Calculated properties

AM05 run on C2 Pb1 Si1 (P3m1) (remark: doubtful: it includes the strain energy of another functional's geometry) finished: heat of formation = 0.9 eV/atom
r2SCAN run on D03 Fe₃Ga(1 1 0) (Fm3̄m), 8.0 Å thick film finished: WF = 4.7 eV
HSE06@PBE run on Nb1 O8 Ta1 Y2 (P2) finished: computed largest eigenvalue gap in the neighborhood of the Fermi level = 5.559 eV, computed electronic gap between occupied and empty levels = 5.559 eV
SevenNet-l3i5 (machine-learned potential) run on Co2 Hf1 (Fd3̄m), Co-site Ni (Ni_{Co}), sublattice concentration 1/16 finished: energy of substitution = -0.1 eV
PBEsol run on Al2O3, (0001) film, about 9 Å thick, with Sc for the outermost Al finished: computed direct band gap = 2.103 eV
PBEsol run on N1 Na3 O3 (I4cm), O-site F (F_{O}) (2-fold site), dopant: F, 8.33% finished: net spin magnetic moment per cell = 1 μ_B, max. atomic spin moment ms = 0.461 μ_B
PBEsol run on rhombohedral Ca₃SiO₅, O-site N (N_{O}) (site 1 of 9), sublattice concentration 1/15 finished: energy of substitution = 5.6 eV
PBE run on HfGa2-type TiAl₂(0 0 1), 6.0 Å thick film finished: WF = 4.0 eV